[vdW-DF3-opt2] rhombohedral La₄Zn₃Ga (No. 166): V/N = 25.8 Å^3/atom